Calculated properties

Calculations on Hg1 Sb1 Zn1 (space group P4/nmm) with DFT-PBE (remark: without LO-TO splitting) yield a highest phonon wavenumber at q = 0 (without LO–TO splitting) of 172 cm-1.
Calculations on C1 Ge7 (space group P3m1) with GFN1-xTB (tight binding) (remark: without LO-TO splitting) yield a highest phonon wavenumber at q = 0 (without LO–TO splitting) of 510 cm-1.